When one impact of a neutral 25 eV Ar atom on (100)-oriented Si slab with a 2×1 reconstruction and every dimer atom singly terminated by Br (incident along the surface normal, impact point 0.1 Å from the centre of the widest gap among the topmost atoms, path 1.90 Å from Si at 1.2 Å below the top and 0.15 Å from Si at 2.5 Å below the top, substrate at 0 K, depths relative to the highest host atom, positive downward) is calculated with r²SCAN molecular dynamics (remark: one trajectory, not a mean), the kinetic energy of the slab (at 37.5 fs) is 0.32 eV, the kinetic energy of the slab (at 43.6 fs) is 0.38 eV, the kinetic energy of the slab (at 62.7 fs) is 6.95 eV, the kinetic energy of the slab (at 75.9 fs) is 13.89 eV, the kinetic energy of the slab (at 241.4 fs) is 5.76 eV and the kinetic energy of the slab (at 400 fs) is 3.66 eV.